| formula | symmetry | system | method | result |
|---|---|---|---|---|
| Mg2SnSiN4 | I-42m | - | DD-RSH-CAM | computed minimum direct band gap 3.820 eV |
| Cd6SeTe5 | Cm, No. 8 | (010) in-plane biaxial strain of +2.25% | HSE06 | computed minimum direct band gap 1.142 eV; strain energy 7.029 meV atom⁻¹; ⟨σ∥⟩ (tension positive) 1.462 GPa |
| Rb2GaF5 | P4/mmm | - | HSE06 | computed minimum direct band gap 7.864 eV; VRH shear modulus G 13.18 GPa; Hill-averaged Young's modulus 33.49 GPa; elastic stiffness constant C11 41.11 GPa; elastic stiffness constant C12 4.93 GPa; elastic stiffness constant C13 14.06 GPa |
| CaPbSSe | R3m, No. 160 | - | HSE06 | computed minimum direct band gap 2.217 eV; harmonic average of the effective mass of holes over crystal directions 0.322 m0 |
| As4B2Ga3Sb | Cm, No. 8 | - | HISS | computed minimum direct band gap 1.011 eV |
| ClH2HgN | Pmma, No. 51 | uniaxially strained by +1% along [010] | r2SCAN+rVV10 | computed minimum direct band gap 2.973 eV |
| AgLaOSe | P4/nmm, No. 129 | uniaxially strained by +1% along [001] | vdW-DF2 | computed minimum direct band gap 1.035 eV |
| Ba4BiO10P3 | P1, No. 1 | - | HISS | computed minimum direct band gap 4.020 eV |
| TaAsO5 | P4/nmm | on the lattice of TaPO5 | HSE06 | computed minimum direct band gap 6.395 eV |
| AgO4VZn | I-4, No. 82 | (100) in-plane biaxial strain of +0.8% | HSE06 | computed minimum direct band gap 4.139 eV; strain energy 0.463 meV atom⁻¹; ⟨σ∥⟩ (tension positive) 0.604 GPa |
| Al2BiO8Sb | Immm, No. 71 | - | HSE06 | computed minimum direct band gap 2.297 eV |
| MgZnSeS | I41md | - | PBEsol | computed minimum direct band gap 1.033 eV |